Relaxed structures from a DFT study of the recoil ejection of As from the surface of initially bare GaAs(110), then modified (added Cl: 3.0 per nm²)

They can include metastable forms, forms that only their symmetry keeps from distorting, and reference structures, such as a clean host or a free molecule. Many lattices were held, and may come from another functional. Learned potentials proposed many of the starting structures, and made any amorphous part.

A slab (30 As, 4 Cl and 30 Ga atoms), relaxed in r2SCAN with the first 24 atoms held:
64
Lattice="11.9803 0 0 0 11.2952 0 0 0 24.1" pbc="T T F"
As 1.997 1.584 2
As 5.99 1.583 2.001
As 9.984 1.584 2
As 1.997 7.231 2
As 5.99 7.231 2
As 9.984 7.231 2
Ga 0 0.397 2.671
Ga 3.993 0.396 2.671
Ga 7.987 0.396 2.671
Ga 0 6.044 2.671
Ga 3.993 6.044 2.671
Ga 7.987 6.044 2.671
Ga 1.996 2.787 4.159
Ga 5.99 2.787 4.159
Ga 9.984 2.787 4.159
As 0 4.211 4.239
As 3.993 4.21 4.238
As 7.987 4.21 4.238
Ga 1.997 8.434 4.158
Ga 5.99 8.434 4.159
Ga 9.984 8.434 4.158
As 0 9.858 4.238
As 3.993 9.858 4.238
As 7.987 9.858 4.238
As 10.001 6.936 6.141
Ga 0.028 0.071 6.213
Ga 3.966 0.064 6.217
Ga 7.985 0.079 6.242
As 2.006 7.032 6.215
As 5.974 6.962 6.158
As 1.996 1.509 6.291
As 5.983 1.485 6.25
As 9.991 1.49 6.253
Ga 0.067 5.555 6.302
Ga 3.955 5.551 6.308
Ga 7.978 5.567 6.289
Ga 5.991 8.458 8.033
Ga 9.978 8.477 7.969
As 4 9.837 8.078
As 11.974 9.841 8.065
Ga 5.957 2.945 8.241
Ga 9.992 2.949 8.244
Ga 1.999 8.429 8.228
As 7.983 9.859 8.153
As 0.104 4.205 8.424
As 3.912 4.247 8.412
As 7.978 4.351 8.444
Ga 2.054 2.524 8.612
Ga 0.178 6.146 9.93
Cl 5.868 1.44 10.018
Cl 10.11 1.464 10.031
As 5.901 7.376 10.218
As 10.057 7.402 10.179
Ga 4.087 10.911 10.248
Ga 11.894 10.909 10.239
Ga 3.886 5.855 10.337
Ga 7.979 6.022 10.374
As 2.051 7.464 10.509
Ga 7.985 9.99 10.622
As 1.999 1.064 10.704
As 10.222 9.431 11.638
As 5.769 9.43 11.658
Cl 3.984 4.565 12.088
Cl 8.129 4.801 12.157
